When Si substituting for C (next to 3 Ta and 3 Ti) in Ti2TaAlC2 in P-3m1 (1 in 16) is calculated with PBEsol, the substitution energy is 3.9 eV.

When a neutral missing Bi atom in PtBi2Se in R-3m (28-atom cell, from the pure elements) is calculated with HSE06 (remark: doubtful: it includes the strain energy of another functional's geometry), the formation energy is 1.7 eV.

As measured, undoped InGaZnO4 (R-3m) has a band gap of 3.5 eV (single crystal). We ran HLE16 on a Mn substitutional on Zn in InGaZnO4 in R3m (1 in 4) and found that its calculated widest gap near the Fermi level is 2.080 eV and its calculated gap between filled and empty levels is 2.080 eV.

When a Bi substitutional on Ge in Zr2TiGeO8 in P2 (1 in 4) is calculated with PBEsol, the substitution energy is 2.7 eV.

We ran r²SCAN on the (110) face of NaLi2Sb in Fm-3m (21.5 Å film) and found that its calculated band gap is 1.3 eV.

We ran HISS+SOC on RbMo3Se3 in P63/m and found that its calculated band gap is 0.0 eV.

We ran SevenNet-l3i5 (machine-learned potential) on neutral interstitial Li in LiRuF6 in P312 (24-atom cell, from the pure elements) and found that its formation energy is -4.7 eV.

We ran PBEsol on a Si substitutional on Sn in CdSnPSb in I212121 (1 in 8) and found that its calculated gap between filled and empty levels is 0.000 eV.